DFT results

non-crystalline SiCN hydrogenated to 39 at.% H (cell formula Si36N22C28H54), reaction Si-C + CH3OH → Si-OCH3 + H-C of one molecule with one Si-C bond, scission of a representative 1.89 Å bond, with 3 N and 1 C around the attacked silicon and 2 H and 2 Si around the leaving carbon, whose other bonds lie 107°, 110° and 115° from it by rev-vdW-DF2 on r2SCAN+rVV10 geometries (remark: not checked against measurements; the glass is a bond-switching model) => energy of the molecular precursor state relative to the gas-phase molecule plus the empty glass -0.57 eV
hydrogenated amorphous SiC with 42 atomic percent hydrogen (simulated as Si40C44H60), reaction Si-H + HF → Si-F + H2 of one molecule with one Si-H bond, attack at Si bearing 2 H and 2 C, leaving H attached to 1 Si, one 1.49 Å bond chosen as representative by r2SCAN+rVV10 (remark: not checked against measurements; the glass is a bond-switching model) => energy of the molecular precursor state relative to the gas-phase molecule plus the empty glass -0.43 eV
organosilicate glass (SiCOH) with one methyl group to each Si (modelled as Si22C22O33H66), reaction Si-O + HBr → Si-Br + H-O of one molecule with one Si-O bond, at one 1.63 Å bond picked as typical, with the attacked Si bonded to 3 O and 1 C, and the leaving O to 2 Si at an angle of 130° to the bond by r2SCAN+rVV10 (remark: not checked against measurements; the glass is a bond-switching model) => energy of the molecular precursor state relative to the gas-phase molecule plus the empty glass -0.31 eV
amorphous SiBCN with 8% H (modelled as Si28B24N54C8H10), reaction Si-C + H2O → Si-OH + H-C of one molecule with one Si-C bond, at one 1.81 Å bond picked as typical, with the attacked Si bonded to 2 N and 2 C, and the leaving C to 2 B and 2 Si at angles of 81°, 104° and 132° to the bond by rev-vdW-DF2 on r2SCAN+rVV10 geometries (remark: not checked against measurements; the glass is a bond-switching model; this glass's gap and easiest reactions may be those of defects) => energy of the molecular precursor state relative to the gas-phase molecule plus the empty glass -0.71 eV
amorphous phosphosilicate with a 1:8 phosphorus-to-silicon atom ratio (represented by Si32P4O74), reaction P-O + NH3 → P-NH2 + H-O of one molecule with one P-O bond, at a representative 1.56 Å P–O bond, attacked P coordinated by 4 O, leaving O by 1 P and 1 Si, P–O–Si angle 143° by r2SCAN+rVV10 (remark: not checked against measurements; the glass is a bond-switching model; other bonds change too) => energy of the molecular precursor state relative to the gas-phase molecule plus the empty glass -0.61 eV
methyl-terminated OSG (SiCOH) with Me/Si ≈ 0.67 (Si27C18O45H54 cell), reaction Si-CH3 + HCl → Si-Cl + CH4 of one molecule with one Si-CH3 bond, one bond chosen for a low TS, 1.84 Å long, coordination 3 O + 1 C at the attacked Si and 3 H + 1 Si at the leaving C, angles to the bond at that C 109°, 112°, 112° by rev-vdW-DF2 on r2SCAN+rVV10 geometries (remark: not checked against measurements; the glass is a bond-switching model) => energy of the molecular precursor state relative to the gas-phase molecule plus the empty glass -0.36 eV
amorphous SiOCN with 11 at.% H (Si40O40N18C10H14 model), reaction Si-C + H2O → Si-OH + H-C of one molecule with one Si-C bond, at one 1.88 Å bond picked as typical, with the attacked Si bonded to 2 O, 1 N and 1 C, and the leaving C to 4 Si at angles of 105°, 111° and 122° to the bond by r2SCAN on r2SCAN+rVV10 geometries (remark: not checked against measurements; the glass is a bond-switching model) => energy of the molecular precursor state relative to the gas-phase molecule plus the empty glass -0.21 eV
organosilicate glass (SiCOH) with one methyl group to three Si (modelled as Si30C10O55H30), reaction Si-CH3 + HCl → Si-Cl + CH4 of one molecule with one Si-CH3 bond, at one 1.84 Å bond picked for a low product, with the attacked Si bonded to 3 O and 1 C, and the leaving C to 3 H and 1 Si at angles of 111°, 111° and 111° to the bond by r2SCAN+rVV10 (remark: not checked against measurements; the glass is a bond-switching model) => energy of the molecular precursor state relative to the gas-phase molecule plus the empty glass -0.40 eV
non-crystalline Si2N2O, reaction Si-N + HF → Si-F + H-N of one molecule with one Si-N bond, for a single 1.73 Å bond selected for its low transition-state energy, attacked Si coordinated by 3 O and 1 N, leaving N by 3 Si at 116° and 123° to that bond by r2SCAN+rVV10 (remark: not checked against measurements; a learned potential made the glass) => energy of the molecular precursor state relative to the gas-phase molecule plus the empty glass -0.33 eV
regular-density glassy SiO2 (structure created by bond switching), reaction Si-O + NH3 → Si-NH2 + H-O of one molecule with one Si-O bond, one bond selected for low E_product, r = 1.64 Å, θ(Si–O–Si) = 143°, nearest neighbors of attacked Si: 4 O, of leaving O: 2 Si by r2SCAN on r2SCAN+rVV10 geometries (remark: not checked against measurements; the glass is a bond-switching model) => energy of the molecular precursor state relative to the gas-phase molecule plus the empty glass -0.24 eV
hydrogenated silicon nitride glass (SiN:H, H atomic fraction 20%) represented by Si44N62H26, reaction Si-H + CH3OH → Si-OCH3 + H2 of one molecule with one Si-H bond, attack at Si bearing 1 H and 3 N, leaving H attached to 1 Si, at one 1.49 Å bond selected for a low-energy product by rev-vdW-DF2 on r2SCAN+rVV10 geometries (remark: not checked against measurements; the glass is a bond-switching model) => energy of the molecular precursor state relative to the gas-phase molecule plus the empty glass -0.70 eV
amorphous SiO2 with one OH group to six Si (modelled as Si36O75H6), reaction Si-O + H2O → Si-OH + H-O of one molecule with one Si-O bond, at one 1.63 Å bond picked for a low transition state, with the attacked Si bonded to 4 O, and the leaving O to 2 Si at an angle of 138° to the bond by r2SCAN on r2SCAN+rVV10 geometries (remark: not checked against measurements; the glass is a bond-switching model) => energy of the molecular precursor state relative to the gas-phase molecule plus the empty glass -0.25 eV